Task: estimate the r²SCAN+rVV10 result for diamond(100)-(2×1), with one H on each dimer atom, after adsorbing 4.0 HF per nm² (1.01 nm² cell) (remark: a rebuilt layer, which a real surface needn't reach; this method missed its lab check on level shifts).
Answer: highest occupied level of the slab's upper half (relative to vacuum) -5.22 eV and lowest unoccupied level of the slab's upper half (relative to vacuum) -0.85 eV